Cr20KS32 (Cm) / r2SCAN / theoretical band gap: 0.0 eV
Hf7TeO16 (C2) / r2SCAN / formation energy: -3.4 eV/atom
Nb3Ru2O10 (P42/mnm), (110) face / r2SCAN / work function: 5.4 eV
In3CsBr6 (Pnnm), (101) face / r2SCAN+rVV10 / surface energy: 0.2 J/m2
luzonite Ga3AlAs4 (P-43m), (100) surface / r2SCAN / surface energy: 1.0 J/m2
CsTeOF5 (P1) / r2SCAN / hole self-trapping energy: 1.49 eV / depth of the self-trapped hole's level: 3.09 eV
In2Zn9MgTe12 (R3m) / r2SCAN / theoretical band gap: 0.2 eV
RhNaSi (P4/nmm) / r2SCAN / density: 4.64 g/cm³ / cohesive energy: 4.13 eV/atom / states at Fermi level: 0.342 per eV per atom
VGaO4 (P3121), interstitial H atom / the study of a defect in HSE06 (with r2SCAN's lattice and size correction) / interstitial hydrogen's donor level below the conduction-band bottom, by HSE06: 2.11 eV / defect's deepest level by HSE06, from the nearer band edge: 2.11 eV / formation energy of interstitial H⁺ at the valence-band top, from H2 gas, by HSE06: -2.67 eV
Ta8CuY4KCs2O28 (C2) / HSE06 / theoretical least direct gap: 3.11 eV / theoretical band gap with spin-orbit coupling: 2.97 eV / density: 6.77 g/cm³ / energy above competing phases: 56 meV/atom
Cs2Sr2TiTa2O10 (Fmm2) / r2SCAN, for its lowest face / surface energy: 0.07 J/m² / ionisation energy of the face: 2.75 eV
BiAlAsO6B (P1), (010) face / r2SCAN (remark: may be polar) / surface energy: 0.6 J/m2
Bi3CaBa6KTe3 (R3), (13-41) face / r2SCAN+rVV10 / surface energy: 0.6 J/m2
W15Li13N28 (R3), neutral N-site vacancy / r2SCAN / change of the net moment by a vacancy: 0.00 μB
Sn3La5C (P63/mcm) / r2SCAN / volume: 31 Å³/atom
WLaBaNaO6 (Pnnn) / r2SCAN / density: 6.37 g/cm³ / energy above competing phases: 82 meV/atom / cohesive energy: 6.06 eV/atom
Sc4NbC4Br (R-3m) / r2SCAN / density: 4.76 g/cm³ / energy above competing phases: 41 meV/atom / cohesive energy: 6.33 eV/atom / states at Fermi level: 0.15 per eV per atom
AlBeScC2 (P3m1) / r2SCAN / magnetic moment: 0.0 μB/atom
SrSO4 (Ia-3d) / PBEsol / shear modulus: 23 GPa / Young's modulus: 59 GPa [measured: SrSO4 (celestite, Pnma): shear modulus 21.4 GPa]
Be2SiC2 (P42/nmc) / r2SCAN+rVV10 / formation energy: -0.1 eV/atom
WMoCo2B2 (Pmn21), (120) surface / r2SCAN (remark: on (120), next to B, Co, Mo and W) / energy of N2's fragments side by side in r2SCAN: -2.49 eV
Ga2CuLi4SbS8 (Pmn21) / r2SCAN+rVV10 / shear modulus: 20 GPa / Young's modulus: 53 GPa
AgMo4B4Sb (C2221) / r2SCAN / volume: 13 Å³/atom
Be4Se3S (I-42m) / HSE06 / theoretical least direct gap: 3.56 eV / density: 3.88 g/cm³ / energy above competing phases: 9 meV/atom
BaCH4 (Pnma) / HSE06 / theoretical band gap: 3.7 eV
SiB31P32 (P-43m), interstitial H atom / r2SCAN+rVV10 / binding energy of one added H atom: -1.28 eV / volume that one added H atom takes up: 3.8 Å³ / change of the cell's net moment with one H atom added: 0.00 μB
NaSr2Y2Os6Si6 (Amm2) / r2SCAN (remark: with most of the surface rearranged) / elongation of the equilibrium shape: 1 / flatness of the equilibrium shape: 8.83 / share of the equilibrium shape on its main form of face: 82 % / mean surface energy of the equilibrium shape: 0.45 J/m² / sphericity of the equilibrium shape: 0.48
Al2BiAcO6 (R3), ion: Cu, by: interstitial, directions: 1 / HSE06 (on a learned potential's structures, which DFT didn't relax again where its forces were small, with any size correction from that potential's own relaxations, and in HSE06's lattice) (remark: here with no correction for the supercell's size) / migration barrier for interstitial Cu along the easiest path, by HSE06: 2.70 eV
LaP2O2N3 (P21/c), ion: Cu, by: interstitial, directions: 1 / a search for hops corrected in HSE06 (with a learned potential, which alone relaxed some or all structures) / migration barrier for interstitial Cu along the easiest path, by HSE06: 2.56 eV
V17Si40 (P1) / r2SCAN (remark: with most of the surface rearranged) / mean surface energy of the equilibrium shape: 1.02 J/m² / share of the equilibrium shape on its main form of face: 67 % / flatness of the equilibrium shape: 3.71 / elongation of the equilibrium shape: 1.02
TaSc2S6 (C2/m), (13-1) face / r2SCAN+D4 (remark: perhaps lowered by a distortion) / surface energy: 0.3 J/m2
La4Cu2Te3 (C2/m), (112) surface / PBEsol / work function: 3.2 eV